First-principles data

Li4SO in P4/mmm by optB88-vdW -> calculated E_g 2.8 eV
trigonal BaZn2Bi2 in P-3m1, (10-11) facet, 10.8 Å thick layer by r²SCAN -> ⟨d_NN⟩ 2.880 Å, separation of the film's two opposite outermost atomic planes 7.718 Å, minimum interatomic distance 2.646 Å
Au5Ag in P-62m by SevenNet-0 (machine-learned potential) -> ΔE_f 0.0 eV atom⁻¹
trigonal SrIrGaO6 in P312, (11-20) facet, 7.7 Å thick layer by LDA -> electronic DOS in a window of about ±0.2 eV centered on the Fermi energy 0.460 states/eV per atom